DFT results

We ran HSE06-D3(BJ)//r2SCAN+rVV10 on the reaction O-H* + SiMe3Cl → O-SiMe2Cl* + CH4 (first ligand exchange) on amorphous SiO2 with 4.1 OH per nm² (1.45 nm² cell) (remark: not checked against measurements; one patch of a glass that a learned potential made) and found that its pre-reaction adsorption energy, negative when bound is -0.99 eV, its ΔE_rxn from the separated reactants to the separated products is -1.77 eV, its pre-desorption reaction energy, from separated reactants to adsorbed products is -1.98 eV and its ΔE_des of the gaseous product is 0.21 eV.

When the etch step (*Si)2(*SiH)Si(OCH3) + HF(g) → (*Si)2SiF(OCH3) + *SiH2 (HF breaking the Si-Si dimer bond) on (100) silicon with a 2×1 dimer reconstruction and every dimer atom singly H-terminated (1.18 nm² cell) is calculated with r2SCAN+rVV10 (remark: not checked against measurements), the initial-state adsorption energy E_ad (negative for binding) is -0.50 eV and the relative energy of the product (separated reactants = 0) is -1.52 eV.